Calculated properties

We ran DFT (PBEsol) on RhCu₂ (Cmcm) and found that its Debye temperature ΘD from the average sound velocity is 353.0 K.
We ran DFT (PBEsol) on SrPdNiAl₅ (Imm2) and found that its Debye temperature ΘD from the average sound velocity is 424.5 K.
When Ca₂Ag (Pnma) is calculated with PET-OMAD-S (machine-learned potential), the Debye temperature ΘD from the average sound velocity is 202.3 K.
When ZrMnPt₂ (Pmmm) is calculated with SevenNet-l3i5 (machine-learned potential) (remark: not the ground state), the Debye temperature ΘD from the average sound velocity is 248.3 K.
When K2Cd (P6/mmm) is calculated with DFT (LDA), the Debye temperature ΘD from the average sound velocity is 86.24 K.
When MgNb₂C (R3m) is calculated with DFT (r2SCAN), the Debye temperature ΘD from the average sound velocity is 466.4 K.
When BaTiP2 (R-3m) is calculated with DFT (PBEsol), the Debye temperature ΘD from the average sound velocity is 346.5 K.
When Rb₂HgSnSe₄ (I4̄2m) (using the K₂HgSnSe₄ cell parameters) is calculated with DFT (PBEsol), the Debye temperature ΘD from the average sound velocity is 170.7 K.
We ran DFT (PBEsol) on W5Al (C2/m) and found that its Debye temperature ΘD from the average sound velocity is 366.6 K.
We ran DFT (PBEsol) on RuNi3 (Pm-3m) (on the lattice of RuPd3) and found that its Debye temperature ΘD from the average sound velocity is 308.7 K.
When VNiSi (P6̄2m) is calculated with SevenNet-l3i5 (machine-learned potential) (remark: not the ground state), the Debye temperature ΘD from the average sound velocity is 485.0 K.
We ran DFT (r2SCAN) on Pd₆Pt (C2/m) (using the Rh₆Pt cell parameters) and found that its Debye temperature ΘD from the average sound velocity is 299.6 K.